With r2SCAN, we obtain for NiY [Cmcm, No. 63] a C<sub>abs</sub>/V of a small sphere in water (400–700 nm) of 18 μm²/μm³ and a C<sub>abs</sub>/V of a small sphere in water (700–1350 nm) of 4.7 μm²/μm³.
With r2SCAN+rVV10, we obtain for AgPtTe4 [P2/m] an optical dielectric constant (real part, 633 nm) of -10 and an ε<sub>2</sub> at 633 nm of 27.
Calculations on FeCuIO<sub>6</sub> [Pc, No. 7] with HSE06 yield a theoretical minimum direct energy gap of 2.75 eV and a theoretical E<sub>gap</sub> with SO coupling of 2.74 eV.
With r2SCAN+U, we obtain for NiCuO<sub>2</sub> [C2/m, No. 12] a 46 component of the elastic stiffness tensor in Voigt notation of -18.5 GPa.
Calculations on InIr<sub>5</sub>Y<sub>2</sub>B<sub>2</sub> [P4/mbm, No. 127] with r2SCAN yield an Im ε<sub>inter</sub> at ħω = 0.5 eV of 42, an Im ε<sub>inter</sub> at ħω = 0.75 eV of 23, an Im ε<sub>inter</sub> at ħω = 1 eV of 24, an Im ε<sub>inter</sub> at ħω = 1.25 eV of 26, an Im ε<sub>inter</sub> at ħω = 1.5 eV of 24 and an Im ε<sub>inter</sub> at ħω = 2 eV of 22.
Calculations on ordered CaRh<sub>2</sub>Sb<sub>0.5</sub>As<sub>1.5</sub> [P-4m2, No. 115] with r2SCAN yield a Ca-site V<sub>zz</sub> of 0.81 ×10²¹ V/m², an EFG asymmetry parameter η at the Ca site of 0.51, an unsigned quadrupole coupling constant (QCC) of Ca of 0.796 MHz, a highest ν<sub>NQR</sub>(Ca) of 0.166 MHz, a Sb-site V<sub>zz</sub> of -20.7 ×10²¹ V/m² and an EFG asymmetry parameter η at the Sb site of 0.00.
With r2SCAN shifted to the HSE06 gap, we obtain for PdCuKSe<sub>5</sub> [P2<sub>1</sub>/m, No. 11] a long-wavelength refractive index of 3.00, an electronic dielectric constant of 8.97, a refractive index n (λ = 589 nm) of 4.31, a birefringence in the long-wavelength limit of 0.171, a birefringence (λ = 589 nm) of 1.155 and an E<sub>onset</sub> (direct absorption, α = 1/μm) of 1.89 eV.
With r2SCAN+rVV10, we obtain for C<sub>6</sub>H<sub>7</sub>N<sub>2</sub>NaO<sub>6</sub> [P-1, No. 2] a nearest-neighbour bond length d(O–H) of 0.97 angstrom, a nearest-neighbour bond length d(C–H) of 1.08 angstrom, a nearest-neighbour bond length d(C–O) of 1.22 angstrom, a nearest-neighbour bond length d(C–N) of 1.33 angstrom and a nearest-neighbour bond length d(Na–O) of 2.30 angstrom.
Calculations on MnAgK<sub>2</sub>Cl<sub>5</sub> [Cmc2<sub>1</sub>, No. 36] with r2SCAN+U+rVV10 yield a theoretical minimum direct energy gap of 3.65 eV.
Calculations on In<sub>11</sub>AgSr [C2/m, No. 12] with r2SCAN yield an E<sub>f</sub> of -0.1 eV atom⁻¹.
Calculations on Bi<sub>2</sub>In<sub>2</sub>Ca [I4/mmm, No. 139] with r2SCAN+rVV10 yield a density of electronic states at ε<sub>F</sub> of 0.41 per eV per atom.
Calculations on UBaCs<sub>2</sub>Se<sub>4</sub> [P2/m, No. 10] with r2SCAN+rVV10 yield a band center ε_5f − E<sub>VBM</sub> of occupied U states of -0.82 eV, a Se 4p electron count per atom (filled states) of 4.9 and a band center ε_4p − E<sub>VBM</sub> of occupied Se states of -2.09 eV.